DFT results

At the r2SCAN level, Ag2GeSeS2 (Cmc21) shows a formation energy per atom of -0.3 eV per atom. At the r2SCAN level, the mercury aluminum sulfide HgAl₂S₄ (No. 82) shows a formation energy per atom of -1.0 eV per atom. According to r2SCAN+rVV10, BiSb₃Se₆ (No. 11) has a formation energy per atom of -0.3 eV per atom. According to r2SCAN, β-CuSCN (No. 186) has a formation energy per atom of 0.1 eV per atom. At the r2SCAN+rVV10 level, LiOH (P4/nmm) shows a formation energy per atom of -1.7 eV per atom. Measurements on it find a formation enthalpy of -487.5 kJ/mol (298 K, reaction-solution calorimetry). According to r2SCAN+U, inverse weberite MnGaF₅·2H₂O has a formation energy per atom of -2.1 eV per atom. At the r2SCAN+U level, the manganese uranium oxide MnUO₄ (No. 74) shows a formation energy per atom of -2.9 eV per atom. According to r2SCAN, SmNbO4 (C2/c) has a formation energy per atom of -3.4 eV per atom.